Computed values

Task: estimate the DFT-PBEsol result for GaIn₃As₃Sb (space group Cm).
Answer: ΘD (elastic) 241.4 K

Task: estimate the BLYP result for K₅AuO₂Se (space group P4/mmm) (remark: doubtful).
Answer: harmonic average of the effective mass of holes over crystal directions 2.246 mₑ

Task: estimate the r²SCAN+rVV10 result for Sn₂TiS₅Se (space group Cm).
Answer: theoretical density 4.283 g/cm3, average distance from each atom to its closest neighbor 2.512 angstrom, unit cell dimension a 13.40 angstrom, b lattice parameter 3.606 angstrom, c lattice constant 8.749 angstrom and β angle of the conventional unit cell 105.8 degrees

Q: What does DFT-PBEsol give for AuCu₇ (space group Fm-3m)?
A: The ΔHf is 0.00 eV per atom.